First-principles data

| formula | space group | functional | result |
|---|---|---|---|
| BF<sub>4</sub>Na | I-42m | r2SCAN | hydrostatic piezoelectric coefficient 0.0 pC/N; largest piezoelectric shear coefficient 8.9 pC/N; largest coupling of a shear thickness vibration 4.0 % |
| Li2MgTiO4 | I-4 | r2SCAN | hydrostatic piezoelectric coefficient 0.0 pC/N; largest piezoelectric shear coefficient 7.1 pC/N; largest coupling of a shear thickness vibration 3.4 % |
| Cl<sub>4</sub>Li<sub>2</sub>Mg | Pc | r2SCAN | hydrostatic piezoelectric coefficient 2.7 pC/N; largest piezoelectric shear coefficient 28.5 pC/N; largest coupling of a shear thickness vibration 12.7 % |
| AlBaH<sub>6</sub>Na | F-43m | r2SCAN | hydrostatic piezoelectric coefficient 0.0 pC/N; largest piezoelectric shear coefficient 19.6 pC/N; largest coupling of a shear thickness vibration 5.8 % |
| LiNaO<sub>4</sub>Y<sub>2</sub> | C2 | r2SCAN | hydrostatic piezoelectric coefficient 5.9 pC/N; least principal strain coefficient in a field along the polar axis -1.3 pC/N; largest piezoelectric shear coefficient 45.2 pC/N; largest coupling of a shear thickness vibration 27.5 % |
| BiLaO<sub>8</sub>Sb<sub>2</sub> | C2 | r2SCAN | hydrostatic piezoelectric coefficient 4.9 pC/N; least principal strain coefficient in a field along the polar axis -1.8 pC/N; largest piezoelectric shear coefficient 30.4 pC/N; largest coupling of a shear thickness vibration 15.9 % |
| CaLi<sub>2</sub>O<sub>4</sub>Si | Cm | r2SCAN | hydrostatic piezoelectric coefficient 0.8 pC/N; largest piezoelectric shear coefficient 36.3 pC/N; largest coupling of a shear thickness vibration 20.3 % |
| N<sub>3</sub>PTi | Amm2 | r2SCAN | hydrostatic piezoelectric coefficient 1.0 pC/N; least principal strain coefficient in a field along the polar axis -2.8 pC/N; largest piezoelectric shear coefficient 33.3 pC/N; largest coupling of a shear thickness vibration 13.5 % |
| N-phase NaNbO<sub>3</sub> | - | r2SCAN+rVV10 | hydrostatic piezoelectric coefficient 12.5 pC/N; least principal strain coefficient in a field along the polar axis -1.4 pC/N; largest piezoelectric shear coefficient 146.1 pC/N; largest coupling of a shear thickness vibration 59.2 % |
| Ba2ScO3F | I4mm | r2SCAN | hydrostatic piezoelectric coefficient 5.3 pC/N; least principal strain coefficient in a field along the polar axis -3.0 pC/N; largest piezoelectric shear coefficient 10.4 pC/N; largest coupling of a shear thickness vibration 3.4 % |
| H<sub>3</sub>Na<sub>3</sub>O<sub>2</sub> | Cm | r2SCAN | hydrostatic piezoelectric coefficient 9.4 pC/N; largest piezoelectric shear coefficient 26.8 pC/N; largest coupling of a shear thickness vibration 6.7 % |
| LiGeBr3 | P63 | r2SCAN+rVV10 | hydrostatic piezoelectric coefficient 50.8 pC/N; least principal strain coefficient in a field along the polar axis 7.8 pC/N; largest piezoelectric shear coefficient 44.7 pC/N; largest coupling of a shear thickness vibration 14.9 % |
| O<sub>4</sub>SnTi | Cmm2 | r2SCAN | hydrostatic piezoelectric coefficient 17.3 pC/N; least principal strain coefficient in a field along the polar axis -8.2 pC/N; largest piezoelectric shear coefficient 20.2 pC/N; largest coupling of a shear thickness vibration 10.9 % |
| Al<sub>3</sub>B<sub>4</sub>O<sub>12</sub>Tm | R32 | r2SCAN | hydrostatic piezoelectric coefficient 0.0 pC/N; largest piezoelectric shear coefficient 11.3 pC/N; largest coupling of a shear thickness vibration 9.5 % |
| chalcopyrite AlLiTe<sub>2</sub> | - | r2SCAN+rVV10 | hydrostatic piezoelectric coefficient 0.0 pC/N; largest piezoelectric shear coefficient 5.8 pC/N; largest coupling of a shear thickness vibration 0.4 % |
| O<sub>2</sub>Se | Pmc2<sub>1</sub> | r2SCAN | hydrostatic piezoelectric coefficient 26.1 pC/N; least principal strain coefficient in a field along the polar axis 1.7 pC/N; largest piezoelectric shear coefficient 96.8 pC/N; largest coupling of a shear thickness vibration 34.5 % |